Calculations on monoclinic HgZnSe<sub>2</sub> in Cm, no. 8 with DFT (r2SCAN) yield a volume of 25.9 Å^3/atom.